First-principles data

Within r2SCAN+rVV10, trigonal CaPbSeO6 [No. 149] is found to have an E_form of -1.42 eV per atom.
Hf2TiRu3Fe3Ge3 [Imm2] was studied in SevenNet-0 (machine-learned potential), where its E_form equals -0.51 eV per atom.
cubic HfNH [No. 216] was studied in PBEsol, where its E_form equals -1.31 eV per atom.
RhCu2Al3 [Cmmm] was studied in SCAN+rVV10, where its E_form equals -0.68 eV per atom.